Crystal, Space group, Theory, Result
C₁₈H₁₃Cl₂N₃OS, No. 2, r2SCAN+rVV10, electron occupation of the 2p subshell per carbon atom 2.7; normalized first moment of the occupied C 2p projected density of states about the VBM -5.32 eV; electron occupation of the 1s subshell per hydrogen atom 0.7; normalized first moment of the occupied H 1s projected density of states about the VBM -6.03 eV; electron occupation of the 2p subshell per oxygen atom 4.2; normalized first moment of the occupied O 2p projected density of states about the VBM -5.47 eV
Al₅Ag₅La₂, No. 47, DFT-r2SCAN, spectral width of the indefinite-permittivity range 0.00 eV; average interband ε₂ between 800 and 2500 nm 20